Simulation summary

Crystal & Symmetry & Theory & Remark & Mixing energy relative to Rb$_2$TiBrCl$_5$ and K$_2$TiBrCl$_5$ in the I4mm structure [meV atom⁻¹] \\
\hline
KRbTiBrCl$_5$ & Imm2 & hybrid DFT (HSE06) & doubtful: the cell and its end members may not have kept one structure & 0.857 \\